First-principles data

At the diffusion Monte Carlo on cohesion (with LDA's fixed nodes, against r2SCAN+rVV10) level, Ba2Te3 (space group P-1) shows a correction by diffusion Monte Carlo to the cohesive energy of -0.20 eV per atom.